Calculated properties

1. hexagonal NTiZr₂ [P6₃/mmc]: PET-OMat-S (machine-learned potential) average volume per atom 16.9 Å³ per atom